Calculated properties

| formula | symmetry | system | method | distance between the Fe-Fe neighbours that the load stretches most (at 12.5% tensile strain) [Å] |
|---|---|---|---|---|
| iron | Im3̄m, cubic | under uniaxial tension along [110], all other stress components relaxed | GGA-PBEsol | 2.589 |